First-principles data

crystal, space group, system, functional, remark, result, measured
tetragonal Pt9AuSn2, P4/mmm, ε_biax = +1% in the (001) plane, v2-sregTM, -, D(E) averaged from about 0.4 eV below to about 0.4 eV above E_F 0.798 states/eV per atom, -
tetragonal Ta2TiNb12, I4/m, [001] axis strained uniaxially by -0.75%, HSEsol, -, D(E) averaged from about 0.4 eV below to about 0.4 eV above E_F 1.188 states/eV per atom, -
TiSn2NbSe8, P3m1, "-3% biaxial strain in the (0001) plane, other dimensions held", HSE06+D3(BJ), -, D(E) averaged from about 0.4 eV below to about 0.4 eV above E_F 0.186 states/eV per atom; energy relative to the unstrained structure 22.93 meV/atom; avg. in-plane stress (+ = tension) -5.770 GPa, -
AgSb2F12, P-1, "+1.6% biaxial strain in the (001) plane, other dimensions held", rVV10, "doubtful: the average over energy may be far from the value at the Fermi level itself, and can even change the other way", D(E) averaged from about 0.4 eV below to about 0.4 eV above E_F 0.256 states/eV per atom, -
triclinic PtPd3Te2Se6, P1, -, WC, -, D(E) averaged from about 0.4 eV below to about 0.4 eV above E_F 0.412 states/eV per atom, -
trigonal CoNi4Cu4In3, P3m1, pressurized to 3 GPa, DFT-r2SCAN, -, D(E) averaged from about 0.4 eV below to about 0.4 eV above E_F 0.490 states/eV per atom; spin polarization P close to the Fermi level -20.32 %; maximum spin magnetic moment on a single atom 2.018 μB, -
LaY5Sb6, C2/m, -, LDA (VWN), -, D(E) averaged from about 0.4 eV below to about 0.4 eV above E_F 0.173 states/eV per atom, -
orthorhombic PtNi3Si4, Cmc21, shear strain of +0.75% between the [100] and [010] directions, optB88-vdW, -, D(E) averaged from about 0.4 eV below to about 0.4 eV above E_F 0.294 states/eV per atom, -
Mo3Si4C7, R3m, at 2.5 GPa, DFT-PBEsol, "doubtful: the average over energy may be far from the value at the Fermi level itself, and can even change the other way", D(E) averaged from about 0.4 eV below to about 0.4 eV above E_F 0.354 states/eV per atom, -
cubic BaPtSn, P213, -, DFT-r2SCAN, -, D(E) averaged from about 0.4 eV below to about 0.4 eV above E_F 0.301 states/eV per atom, -
monoclinic SnPt4Te10, C2/m, pressurized to 3 GPa, rev-vdW-DF2, -, D(E) averaged from about 0.4 eV below to about 0.4 eV above E_F 0.407 states/eV per atom, -
orthorhombic CoNiSi2, Pmn21, shear strain of +3.6% between the [010] and [001] directions, DFT-r2SCAN, -, D(E) averaged from about 0.4 eV below to about 0.4 eV above E_F 0.384 states/eV per atom; energy relative to the unstrained structure 7.309 meV/atom; stress in shear 5.566 GPa, -
tetragonal RhPdIn2, P4/mmm, ordered P4/mmm structure with 33% unlike-atom pairs, DFT-PBEsol, doubtful, D(E) averaged from about 0.4 eV below to about 0.4 eV above E_F 0.447 states/eV per atom; energy per atom referenced to the Fm-3m atomic arrangement -19.37 meV/atom, -
rhombohedral CoAg, R-3m, ferromagnetic configuration, DFT-HSE06, "doubtful: the cells may be in different spin or electronic states, so their differences needn't come from the stated change", D(E) averaged from about 0.4 eV below to about 0.4 eV above E_F 0.475 states/eV per atom; maximum spin magnetic moment on a single atom 2.217 μB, -
rhombohedral ordered HfS1.5Se0.5, R3m, at the lattice parameters of Mo2S3Se, r2SCAN+D3(BJ), -, D(E) averaged from about 0.4 eV below to about 0.4 eV above E_F 0.387 states/eV per atom, -
tetragonal URh2Si2, I4/mmm, -, DFT-HSE06, -, D(E) averaged from about 0.4 eV below to about 0.4 eV above E_F 0.299 states/eV per atom; maximum spin magnetic moment on a single atom 2.150 μB, "ordered moment 2 μB (ThCr2Si2 type, for U)"
tetragonal ScPtCo2, P4/mmm, magnetic moments in a 90° spiral, DFT-r2SCAN, doubtful: it relaxed to a cell whose proportions differ from the given one's by over 8%, D(E) averaged from about 0.4 eV below to about 0.4 eV above E_F 0.518 states/eV per atom; maximum spin magnetic moment on a single atom 1.681 μB; energy relative to the state initialized with parallel spins -9.023 meV per Co atom, -
monoclinic VPtSe2Te2, Cm, uud spin arrangement, rVV10, -, D(E) averaged from about 0.4 eV below to about 0.4 eV above E_F 0.527 states/eV per atom; spin polarization P close to the Fermi level 13.04 %; maximum spin magnetic moment on a single atom 0.883 μB; energy relative to the ferromagnetically initialized solution 26.74 meV per V atom, -
monoclinic Ag2SnBiTe4, P2/m, -, WC, -, D(E) averaged from about 0.4 eV below to about 0.4 eV above E_F 0.320 states/eV per atom, -
tetragonal Pd2AuMg, P42/mmc, [110] axis strained uniaxially by +1%, DFT-r2SCAN, -, D(E) averaged from about 0.4 eV below to about 0.4 eV above E_F 0.276 states/eV per atom; energy relative to the unstrained structure 0.573 meV/atom; longitudinal stress in uniaxial tension (+) or compression (−) 1.323 GPa, -
HfVSe4, P21/m, spins ferromagnetic, r2SCAN+D3(BJ), -, D(E) averaged from about 0.4 eV below to about 0.4 eV above E_F 0.386 states/eV per atom; spin polarization P close to the Fermi level 67.39 %; maximum spin magnetic moment on a single atom 1.400 μB, -
orthorhombic La2BiTe, Cmme, ε_biax = +0.75% in the (001) plane, DFT-HSE06, -, D(E) averaged from about 0.4 eV below to about 0.4 eV above E_F 0.404 states/eV per atom; energy relative to the unstrained structure 1.216 meV/atom; avg. in-plane stress (+ = tension) 0.739 GPa, -
tetragonal UPd2Pb2, I4/mmm, -, PBEsol+SOC, -, D(E) averaged from about 0.4 eV below to about 0.4 eV above E_F 1.686 states/eV per atom; maximum spin magnetic moment on a single atom 2.230 μB; highest atom-resolved orbital moment m_L in absolute value 3.665 μB, -
hexagonal Y5Ge3, P63/mcm, pressurized to 1.5 GPa, rSCAN, -, D(E) averaged from about 0.4 eV below to about 0.4 eV above E_F 0.531 states/eV per atom, -
rhombohedral Ca3FeRuS8, R3m, -, DFT-PBEsol, -, D(E) averaged from about 0.4 eV below to about 0.4 eV above E_F 0.477 states/eV per atom; spin polarization P close to the Fermi level -2.13 %; maximum spin magnetic moment on a single atom 2.499 μB, -
monoclinic Zr2NbSnS8, P2/m, -, TPSS, -, D(E) averaged from about 0.4 eV below to about 0.4 eV above E_F 0.278 states/eV per atom, -
orthorhombic Pd2CuSn, Pmmn, -, r2SCAN-L, -, D(E) averaged from about 0.4 eV below to about 0.4 eV above E_F 0.381 states/eV per atom, -
tetragonal Zr8Cu2FeNi, P422, shear strain of +5.4% between the [001] and [110] directions, BEEF-vdW, -, D(E) averaged from about 0.4 eV below to about 0.4 eV above E_F 1.250 states/eV per atom, -
GeSnC, Imma, -, optB86b-vdW, "doubtful: the cells may differ in a second way, such as a distortion that only some of them made, so their differences needn't come from the stated change", D(E) averaged from about 0.4 eV below to about 0.4 eV above E_F 0.265 states/eV per atom, -
rhombohedral InGeTe2, R-3m, -, WC, -, D(E) averaged from about 0.4 eV below to about 0.4 eV above E_F 0.400 states/eV per atom, -
SnMo3S2Se6, P3m1, -, DFT (LDA), -, D(E) averaged from about 0.4 eV below to about 0.4 eV above E_F 0.199 states/eV per atom, -
monoclinic Pd4In3Sn3, P2/c, -, N12, -, D(E) averaged from about 0.4 eV below to about 0.4 eV above E_F 0.391 states/eV per atom, -